DFT results

r²SCAN + Boltzmann transport with a constant relaxation time predicts that Heusler LuCu₂In (space group Fm3̄m) (r2SCAN lattice parameters and atomic positions) (remark: this method missed its lab check on Hall coefficients for a constant mean free path; the mean Hall coefficient's sign depends on the scattering that is assumed) has a normal Hall coefficient at 295 K (low field, negative for n-type conduction) of -0.152 ×10⁻¹⁰ m³/C.